First-principles data

compound & symmetry & system & theory & remark & result \\
\hline
sphalerite-type CdTe & - & Tc$_{\mathrm{Cd}}$, net spin 4 μB at charge +1 and 5 μB at charge 0 & r2SCAN + one-dimensional multiphonon theory with HSE06 coupling & the spin is unsure; from an extrapolated curve; near or past the s-wave limit, so it only shows fast capture; such values missed their lab check badly, and real capture can be far faster & hole trapping cross-section at 300 K, direct multiphonon mechanism, trap charge 0 before capture 7.4e-14 cm² \\
m-ZrO$_2$ & - & Tc$_{\mathrm{Zr}}$, net spin 1 μB at charge -4 and 0 μB at charge -5 & HISS + one-dimensional multiphonon theory with HSE06 coupling & one charge is never the lowest (negative U); the repulsion is overstated; such values missed their lab check badly, and real capture can be far faster & direct multiphonon-emission cross section for conduction-band electron capture at 300 K, q = -4 4.4e-22 cm² \\
diamond cubic Si & - & C$_{\mathrm{Si}}$-Te$_{\mathrm{Si}}$ complex, net spin 1 μB at charge +1 and 0 μB at charge 0 & r2SCAN + one-dimensional multiphonon theory with HSE06 coupling & other routes probably dominate; such values missed their lab check badly, and real capture can be far faster & hole trapping cross-section at 300 K, direct multiphonon mechanism, trap charge 0 before capture 1.9e-15 cm² \\
CuAu-I ordered InGaAs2 & P-4m2 & Ti on Ga's site, net spin 0 μB at charge +1 and 1 μB at charge 0 & HSE06 + one-dimensional multiphonon theory & other routes probably dominate; such values missed their lab check badly, and real capture can be far faster & direct multiphonon-emission cross section for conduction-band electron capture at 300 K, q = +1 1e-17 cm²; direct multiphonon-emission cross section for conduction-band electron capture at 150 K, q = +1 2.7e-18 cm²; direct multiphonon-emission cross section for conduction-band electron capture at 450 K, q = +1 2.1e-17 cm²; electron capture coefficient C$_n$ at 300 K by direct multiphonon capture, initial charge state +1 6.1e-10 cm³/s; local Arrhenius activation energy of the electron-capture cross-section σ$_n$ at about 300 K, trap charge +1 before capture 0.05 eV; hole trapping cross-section at 300 K, direct multiphonon mechanism, trap charge 0 before capture 6.3e-19 cm² \\
C-type Y$_2$O$_3$ & - & F$_{\mathrm{O}}$, net spin 1 μB at charge 0 and 0 μB at charge -1, in a metastable form at charge 0 & DD-r2SCAN + one-dimensional multiphonon theory with HSE06 coupling & it has rearranged away from the named sites; such values missed their lab check badly, and real capture can be far faster & direct multiphonon-emission cross section for conduction-band electron capture at 300 K, q = 0 9.6e-15 cm² \\
zinc-blende AlAs & F-43m & Al on As's site, net spin 2 μB at charge +2 and 3 μB at charge +1 & HSE06 + one-dimensional multiphonon theory & one charge is never the lowest (negative U); such values missed their lab check badly, and real capture can be far faster & hole trapping cross-section at 300 K, direct multiphonon mechanism, trap charge +1 before capture 2.7e-17 cm²; hole trapping cross-section at 150 K, direct multiphonon mechanism, trap charge +1 before capture 5.4e-19 cm²; hole trapping cross-section at 450 K, direct multiphonon mechanism, trap charge +1 before capture 1.1e-16 cm²; direct multiphonon hole capture coefficient at 300 K for the defect in charge state +1 3.3e-10 cm³/s; thermal activation energy of σ$_p$ near 300 K, hole capture by the defect in charge state +1 0.11 eV \\
tetragonal SrTiO3 & I4/mcm & Tc on Ti's site, net spin 0 μB at charge +3 and 1 μB at charge +2 & r2SCAN + one-dimensional multiphonon theory with HSE06 coupling & depends on the cell's size; may include a distortion of the host itself; from an extrapolated curve; other routes probably dominate; such values missed their lab check badly, and real capture can be far faster & direct multiphonon-emission cross section for conduction-band electron capture at 300 K, q = +3 3.9e-17 cm² \\
bixbyite In$_2$O$_3$ & Ia$\bar{3}$ & N$_{\mathrm{i}}$, net spin 2 μB at charge +1 and 1 μB at charge 0 & r2SCAN + one-dimensional multiphonon theory with HSE06 coupling & the host also self-traps holes; such values missed their lab check badly, and real capture can be far faster & hole trapping cross-section at 300 K, direct multiphonon mechanism, trap charge 0 before capture 2e-17 cm² \\
InGaZnO4 & P2/m & Hf on In's site next to a vacancy of Ga, with its cations ordered, on the In site with 6 O neighbours at a mean 2.19 Å, net spin 1 μB at charge -1 and 0 μB at charge -2 & HSE06 + one-dimensional multiphonon theory & the carrier changes its orbital on the way; depends on where the coupling is taken; such values missed their lab check badly, and real capture can be far faster & direct multiphonon-emission cross section for conduction-band electron capture at 300 K, q = -1 1.3e-17 cm²; direct multiphonon-emission cross section for conduction-band electron capture at 150 K, q = -1 3.6e-18 cm²; direct multiphonon-emission cross section for conduction-band electron capture at 450 K, q = -1 2.1e-17 cm²; electron capture coefficient C$_n$ at 300 K by direct multiphonon capture, initial charge state -1 3e-10 cm³/s; local Arrhenius activation energy of the electron-capture cross-section σ$_n$ at about 300 K, trap charge -1 before capture 0.04 eV \\
wurtzite BeO & - & B$_{\mathrm{Be}}$, net spin 1 μB at charge -2 and 0 μB at charge -3, in a metastable form at charge -2 & DD-r2SCAN + one-dimensional multiphonon theory with HSE06 coupling & one charge is never the lowest (negative U); one vibration describes it poorly; the repulsion is overstated; such values missed their lab check badly, and real capture can be far faster & direct multiphonon-emission cross section for conduction-band electron capture at 300 K, q = -2 1.1e-21 cm² \\
polar orthorhombic HfO$_2$ & Pca2$_1$ & N$_{\mathrm{O}}$, on the O site with 4 Hf neighbours at a mean 2.18 Å, net spin 1 μB at charge 0 and 0 μB at charge -1, in a metastable form at charge 0 & r2SCAN + one-dimensional multiphonon theory with HSE06 coupling & near or past the s-wave limit, so it only shows fast capture; depends on where the coupling is taken; such values missed their lab check badly, and real capture can be far faster & hole trapping cross-section at 300 K, direct multiphonon mechanism, trap charge -1 before capture 1.1e-13 cm² \\
4H-SiC & P63mc & Be on Si's site next to Cl on C's site, on the hexagonal site of C and the quasi-cubic site of Si, net spin 1 μB at charge 0 and 0 μB at charge -1 & r2SCAN + one-dimensional multiphonon theory with HSE06 coupling & depends on the cell's size; such values missed their lab check badly, and real capture can be far faster & direct multiphonon-emission cross section for conduction-band electron capture at 300 K, q = 0 6e-15 cm² \\